Q: What does GGA-PBEsol give for AuSbS2 in No. 2?
A: The volume is 25.2 Å³ per atom.

Q: What does GGA-PBEsol give for Ru2Co11NiZn2 in No. 139?
A: The volume is 10.9 Å³ per atom.